Mg4 O8 Si1 Sn1 in F-43m, cubic was studied in DFT-r2SCAN (remark: doubtful), where its hole eff. mass (directional harmonic avg.) equals 3.503 m_0.